Simulation summary

DFT (PBE) run on ScAlGa2O6 (space group R3, rhombohedral) (remark: doubtful: it includes the strain energy of another functional's geometry) finished: enthalpy of formation = -2.5 eV per atom